| formula | symmetry | case | theory | remark | result |
|---|---|---|---|---|---|
| cubic Ba3AsCl3 | Pm-3m, cubic | - | PET-OMAD-S (machine-learned potential) | - | Hill-averaged shear modulus GH 15.04 GPa; VRH Young's modulus 38.47 GPa; stiffness matrix element C11 70.97 GPa; stiffness matrix element C12 8.06 GPa; stiffness matrix element C44 8.71 GPa; Hill-averaged Poisson ratio 0.279 |
| tetragonal InPdMg2 | P4/mmm, tetragonal | - | DFT (PBEsol) | - | lowest optical-branch frequency at the BZ center (negative for an imaginary mode) 70.16 cm⁻¹ |
| tetragonal GaCaBa | P4/nmm, tetragonal | - | DFT (r2SCAN) | doubtful | room-temperature resistivity 43.1 μΩ-cm |
| tetragonal Au3Sc2Ca | P4/mmm, tetragonal | - | hybrid DFT (HSE06) | - | DOS within ~0.2 eV of EF 0.517 states/eV per atom |
| orthorhombic VLiMgO4 | Cmcm, orthorhombic | - | DFT (r2SCAN) | - | formation energy from the elements -2.74 eV per atom |
| monoclinic Pd2Ra3BaO6 | C2, monoclinic | - | DFT (r2SCAN) | - | formation energy from the elements -2.08 eV per atom |
| monoclinic Cd2Mg2S3Se | Cm, monoclinic | - | TASK | - | harmonic mean of the directional hole effective masses 0.683 m_0 |
| monoclinic SnHgAgCuSe2Te2 | C2, monoclinic | (010) biaxial strain, ε = -0.8% | DFT (PBEsol) | - | lowest optical-branch frequency at the BZ center (negative for an imaginary mode) 24.18 cm⁻¹ |
| rhombohedral TiZnLu2O6 | R-3, rhombohedral | - | DFT (PBEsol) | doubtful | average electron effective mass 1.86 m_0 |
| tetragonal PtRh2YB | P4/mmm, tetragonal | - | hybrid DFT (HSE06) | - | cell volume per atom 14.8 A^3/atom |
| Mg6NiPtPd4 | I4/mmm | - | DFT (PBEsol) | - | cell volume per atom 15.2 A^3/atom |
| orthorhombic Bi2Fe | Pnnm, orthorhombic | - | PBEsol+SOC | - | magnetic moment 0.58 μB/atom |
| Pt4Rh6LiAu | I4/mmm | - | DFT (r2SCAN) | - | stiffness matrix element C33 293.3 GPa; stiffness matrix element C44 123.3 GPa; Hill-averaged Poisson ratio 0.309; speed of sound (longitudinal, polycrystalline) 4.787 km/s; aggregate shear-wave velocity VS 2.518 km/s; Debye temperature from elastic constants 344.4 K |
| tetragonal AlGa3In4Sb8 | P-4m2, tetragonal | - | DFT (r2SCAN) | - | lowest optical-branch frequency at the BZ center (negative for an imaginary mode) 28.69 cm⁻¹; orientation-averaged phonon thermal conductivity at room temperature 12.99 W/mK; phonon thermal conductivity κph in the plane normal to c at room temperature 14.48 W/mK; phonon thermal conductivity along the c-axis at room temperature 9.992 W/mK; κl,avg (300 K, no isotope scattering) 13.11 W/mK |
| orthorhombic In3Nb2HfTi6 | Cmmm, orthorhombic | (001) biaxial strain, ε = -2.4% | HSE12+SOC | - | cell volume per atom 18.2 A^3/atom |
| La2Mn2O3Te2 | I4/mmm | -2.4% biaxial strain in the (100) plane, other dimensions held | MACE-MPA-0 (machine-learned potential) | - | lowest optical-branch frequency at the BZ center (negative for an imaginary mode) 82.58 cm⁻¹ |
| NbVMo2 | Fm-3m | - | hybrid DFT (HSE06) | - | lowest optical-branch frequency at the BZ center (negative for an imaginary mode) 210.8 cm⁻¹ |
| Sr3AlO4F | I4/mcm | - | r2SCAN+D3(BJ)-ATM | - | lowest optical-branch frequency at the BZ center (negative for an imaginary mode) 79.31 cm⁻¹; mean high-frequency relative permittivity 3.199; zero-frequency electronic refractive index (directional average) 1.789; extraordinary minus ordinary refractive index -0.007 |
| hexagonal CoTiGe | P-62m, hexagonal | uniaxial strain ε = -3.6% along [11-20] | DFT (LDA) | - | DOS within ~0.2 eV of EF 0.809 states/eV per atom; highest spin magnetic moment among all atomic sites 0.002 Bohr magnetons |
| CaIr2SiGe | I4mm | - | HSE12s | - | DOS within ~0.2 eV of EF 0.211 states/eV per atom |
| orthorhombic CuPtRuNb | Pmmm, orthorhombic | - | PBEsol+DMFT | - | theoretical band gap 0.00 eV |
| monoclinic AlBN2 | Pc, monoclinic | uniaxial strain ε = +1.5% along [001] | DD-r2SCANH | - | theoretical smallest direct gap 5.194 eV |
| rhombohedral H4PbNCl3 | R3, rhombohedral | - | PET-MAD-S 1.6 (machine-learned potential) | without LO-TO splitting | highest optical phonon frequency at Γ 3347 cm⁻¹ |
| tetragonal TaScSr2O6 | I4/m, tetragonal | - | DFT (PBEsol) | without LO-TO splitting | highest optical phonon frequency at Γ 828 cm⁻¹ |
| monoclinic ordered BeTe0.25S0.75 | Pm, monoclinic | - | DFT (LDA) | - | harmonic mean of the directional hole effective masses 0.370 m_0 |
| orthorhombic Al3In2As2Sb3 | Imm2, orthorhombic | - | DFT (LDA) | - | theoretical smallest direct gap 0.388 eV |
| monoclinic NbBe5O6 | C2/m, monoclinic | - | HISS | doubtful: a missing or small moment may come from starting with too little spin, or none | theoretical band gap 0.00 eV |
| monoclinic Ag2RbCsBrCl3 | Cm, monoclinic | - | PET-MAD-S 1.6 (machine-learned potential) | - | lowest optical-branch frequency at the BZ center (negative for an imaginary mode) 31.76 cm⁻¹ |
| Be2SnGeP4 | I-4 | -1.5% biaxial strain in the (001) plane, other dimensions held | DFT (PBEsol) | - | theoretical smallest direct gap 0.988 eV |
| trigonal RbCsTeF6 | P3, trigonal | - | HSE06+BSE | - | lowest direct exciton binding energy 2.147 eV; energy of the lowest optically active exciton 4.084 eV; BSE refractive index at 589 nm 1.688 |
| tetragonal BiZrSc | I4/mmm, tetragonal | - | DFT (PBEsol) | - | formation energy from the elements -0.56 eV per atom |
| monoclinic InAlSi2S6 | Cm, monoclinic | uniaxial strain ε = +2.4% along [100] | rVV10 | - | energy relative to the unstrained structure 1.565 meV per atom; uniaxial stress (tension positive) 0.911 GPa |